{"compound": "hydroxylated α-cristobalite SiO2(101) (single silanols, 4.9 OH/nm²)", "system": "band of the rock of CH3 bonded to Si (the highest in wavenumber of 3 such; 3 modes per cell) at the reacting site before the step O-SiMe3* + AlMe3 → O-AlMe2* + SiMe4 (earlier: SiMe3(NMe2) binds at O-H and loses NMe2 as HNMe2), 1.6 nm² per periodic cell", "method": "r²SCAN+rVV10", "remark": "not checked against measurements", "integrated IR absorption intensity per cell, polarised along the surface normal [km/mol]": 25}